PBE gives orthorhombic SnSi$_{2}$ (Imm2, #44) (under +3.38% shear between [010] and [001]) (remark: doubtful: the gap is so narrow that the bands may be inverted) a mean electron effective mass of 0.21 m_e.
LDA gives monoclinic LaTaO$_{4}$ (under uniaxial strain of -0.5% in the [010] direction) (remark: doubtful) a mean electron effective mass of 0.96 m_e.
LDA predicts that trigonal Ga$_{2}$AlSb$_{3}$ (P3m1, #156) has a mean electron effective mass of 0.03 m_e.
PBE predicts that Al₂YLuO₆ (Pmma) (Pmma ordering, 67% unlike pairs) has a mean electron effective mass of 0.79 m_e.